Calculated properties

[r2SCAN+rVV10] BiRbCs₂Cl₆ (P2₁/c): crystallographic density D_x = 3.55 g/cc, cohesive energy per atom = 3.23 eV/atom
[r²SCAN] B2 FeTi: crystallographic density D_x = 6.79 g/cc, decomposition energy (negative if stable) = -63 meV atom⁻¹, cohesive energy per atom = 4.90 eV/atom, density of states at the Fermi energy = 0.19 per eV per atom; vs observed: density 6.5 g/cm³ (298 K, as-cast)
[r2SCAN+rVV10] TlAlSe2 (I4/mcm): crystallographic density D_x = 6.25 g/cc, cohesive energy per atom = 3.75 eV/atom
[r2SCAN+rVV10] MoV₂O₈ (P1), ISPIN = 1: crystallographic density D_x = 3.77 g/cc, cohesive energy per atom = 5.82 eV/atom
[r2SCAN+rVV10] CuH₂F₄ (P2₁/c): crystallographic density D_x = 3.69 g/cc, decomposition energy (negative if stable) = 24 meV atom⁻¹, cohesive energy per atom = 3.49 eV/atom
[r²SCAN] OsRuNa₂O₆ (R3̄): crystallographic density D_x = 6.65 g/cc, decomposition energy (negative if stable) = 15 meV atom⁻¹, cohesive energy per atom = 4.78 eV/atom
[r2SCAN+U] ZnMn(CO3)2 (R-3): crystallographic density D_x = 4.06 g/cc, decomposition energy (negative if stable) = 1 meV atom⁻¹
[r2SCAN+rVV10] Pb(OH)4 (Pc): crystallographic density D_x = 5.50 g/cc, decomposition energy (negative if stable) = 56 meV atom⁻¹, cohesive energy per atom = 3.65 eV/atom
[r²SCAN] RhFe₇ (Im3̄m): crystallographic density D_x = 8.43 g/cc, decomposition energy (negative if stable) = 7 meV atom⁻¹, cohesive energy per atom = 4.84 eV/atom, density of states at the Fermi energy = 0.75 per eV per atom
[r²SCAN] Rh₇B₃ (P6₃mc): crystallographic density D_x = 10.78 g/cc, decomposition energy (negative if stable) = 19 meV atom⁻¹, cohesive energy per atom = 5.93 eV/atom, density of states at the Fermi energy = 0.96 per eV per atom; vs observed: density 10.823 g/cm³ (X-ray)
[HSEsol] AuLi₂Sb (C2/c): crystallographic density D_x = 7.82 g/cc
[r²SCAN] TiAl₂MgN₄ (P3̄m1): crystallographic density D_x = 3.71 g/cc, decomposition energy (negative if stable) = 149 meV atom⁻¹, cohesive energy per atom = 5.54 eV/atom
[r²SCAN] Ni₆TiGe (P4/mmm): crystallographic density D_x = 8.76 g/cc, decomposition energy (negative if stable) = 2 meV atom⁻¹, cohesive energy per atom = 4.91 eV/atom, density of states at the Fermi energy = 0.33 per eV per atom
[GGA-PBE] Cs2HgTe2 (I4/mmm), no spin: crystallographic density D_x = 4.05 g/cc, cohesive energy per atom = 2.09 eV/atom
[r2SCAN+U] CaCoTe₂O₆ (P2₁/c): crystallographic density D_x = 5.48 g/cc
[r2SCAN+U] nickel(III) oxide (Ni₂O₃) (C2/m): crystallographic density D_x = 5.74 g/cc, density of states at the Fermi energy = 0.035 per eV per atom; vs observed: Ni2O3 (phase not stated): density 4.83 g/cm³
[r²SCAN] SrCoF6 (R-3): crystallographic density D_x = 3.95 g/cc, decomposition energy (negative if stable) = 39 meV atom⁻¹, cohesive energy per atom = 4.28 eV/atom
[r²SCAN] USeS (P4/nmm): crystallographic density D_x = 8.47 g/cc, decomposition energy (negative if stable) = 86 meV atom⁻¹, cohesive energy per atom = 5.29 eV/atom
[r²SCAN] Au₉Ir₃Li₄ (I4/mmm): crystallographic density D_x = 15.63 g/cc, decomposition energy (negative if stable) = 163 meV atom⁻¹, cohesive energy per atom = 3.82 eV/atom, density of states at the Fermi energy = 0.40 per eV per atom
[r2SCAN+rVV10] YLa₃Cs₂Cl₁₄ (P2₁/m): crystallographic density D_x = 3.46 g/cc, decomposition energy (negative if stable) = 25 meV atom⁻¹, cohesive energy per atom = 4.59 eV/atom
[r2SCAN+U] beta-molybdenum trioxide (P2₁/c), ISPIN = 1: crystallographic density D_x = 4.54 g/cc; vs observed: MoO3 (Pnma): density 4.7 g/cm³ (given as relative density)
[r2SCAN+D4] Au4TeI2 (C2/m): crystallographic density D_x = 8.84 g/cc, decomposition energy (negative if stable) = 34 meV atom⁻¹
[r²SCAN] CaO2 (I4/mmm): crystallographic density D_x = 3.33 g/cc, decomposition energy (negative if stable) = 76 meV atom⁻¹, cohesive energy per atom = 4.67 eV/atom; vs observed: density 3.23 g/cm³
[r²SCAN] GaZn₂LuO₅ (P6₃/mmc): crystallographic density D_x = 7.02 g/cc, decomposition energy (negative if stable) = 35 meV atom⁻¹, cohesive energy per atom = 5.07 eV/atom
[r2SCAN+rVV10] NaK₄Te₃ (I4/m): crystallographic density D_x = 3.37 g/cc, decomposition energy (negative if stable) = -17 meV atom⁻¹, cohesive energy per atom = 2.73 eV/atom
[r²SCAN] Pt₄RbSi₄ (I4/m): crystallographic density D_x = 9.82 g/cc, decomposition energy (negative if stable) = -70 meV atom⁻¹, cohesive energy per atom = 5.40 eV/atom, density of states at the Fermi energy = 0.12 per eV per atom
[r²SCAN] potassium hexafluoroantimonate (KSbF₆) (R3̄): crystallographic density D_x = 3.83 g/cc, decomposition energy (negative if stable) = -246 meV atom⁻¹, cohesive energy per atom = 3.86 eV/atom; vs observed: KSbF6 (cubic, Ia-3): density 3.457 g/cm³
[r²SCAN] hexagonal rubidium hexafluorogermanate (P6₃mc): crystallographic density D_x = 4.05 g/cc, decomposition energy (negative if stable) = -63 meV atom⁻¹, cohesive energy per atom = 4.19 eV/atom
[r²SCAN] AlBeLiF₆ (P312): crystallographic density D_x = 3.46 g/cc, decomposition energy (negative if stable) = 170 meV atom⁻¹, cohesive energy per atom = 5.01 eV/atom
[r²SCAN] SnF4 (I41md): crystallographic density D_x = 4.84 g/cc, cohesive energy per atom = 3.94 eV/atom; vs observed: SnF4 (I4/mmm): cohesive energy 3.69 eV per atom (heats of formation); SnF4 (tetragonal, I4/mmm): density 4.78 g/cm³
[r²SCAN] AgPt₄NiCa₄ (Pmmm): crystallographic density D_x = 8.84 g/cc, cohesive energy per atom = 4.63 eV/atom, density of states at the Fermi energy = 0.35 per eV per atom
[r2SCAN+rVV10] RbBr₅ (P4bm): crystallographic density D_x = 4.08 g/cc, cohesive energy per atom = 2.07 eV/atom